DFT results

HSE predicts that Sr4CaZn [P4/mmm] (-2.4% biaxial strain in the (001) plane) has a density of states within about 0.2 eV of the Fermi level of 0.973 states/eV per atom, an energy relative to the unstrained cell of 4.607 meV/atom and a mean in-plane stress, positive in tension of -0.689 GPa.

r²SCAN gives Cu$_2$Ir$_4$TiZr [P4/mmm] a volume of 14.4 Å³/atom.

r²SCAN gives Co$_3$Fe$_2$Mn [C2/m] a volume of 11.6 Å³/atom.

rVV10 gives Se$_{10}$Ta$_4$W [R3m] a density of states within about 0.4 eV of the Fermi level of 0.562 states/eV per atom.